DFT results

PBE gives tetragonal CaCoN (No. 131) a magnetic moment of 0.00 μB/atom.
r²SCAN+D3 predicts that rhombohedral Cd3GaSbTe3 (No. 160) has a magnetic moment of 0.00 μB/atom.
r²SCAN+rVV10 gives monoclinic LiAu2I3 (No. 12) a magnetic moment of 0.00 μB/atom.
r²SCAN+U gives orthorhombic CrVO4 (No. 30) a magnetic moment of 0.50 μB/atom.
r²SCAN+U gives monoclinic Sr2FeCrO6 (No. 12) a magnetic moment of 0.40 μB/atom.
r²SCAN+rVV10 predicts that rhombohedral CuCo2O4H (No. 166) has a magnetic moment of 0.00 μB/atom.
r²SCAN+U predicts that CsZnCoF6 (Imma) has a magnetic moment of 0.00 μB/atom.
r2SCAN predicts that monoclinic Tl3O(NO2) (No. 6) has a magnetic moment of 0.00 μB/atom.
r²SCAN+U gives FeGe2AsO8 (Cmmm) a magnetic moment of 0.00 μB/atom.
PBE gives LaAgPb (P63mc) a magnetic moment of 0.00 μB/atom.
r²SCAN+rVV10 predicts that orthorhombic NaReO4 (No. 63) has a magnetic moment of 0.00 μB/atom.
r²SCAN+U gives tetragonal CuCrCl4 (No. 127) a magnetic moment of 0.50 μB/atom.
r2SCAN predicts that rhombohedral Sc2(SO4)3 (No. 167) has a magnetic moment of 0.00 μB/atom.
r²SCAN+U predicts that monoclinic MnCr2O6 (No. 14) has a magnetic moment of 0.78 μB/atom.
r2SCAN predicts that orthorhombic Mo2CrSi6 (No. 69) has a magnetic moment of 0.00 μB/atom.
PBE predicts that triclinic NaAu(IO3)4 (No. 1) has a magnetic moment of 0.00 μB/atom.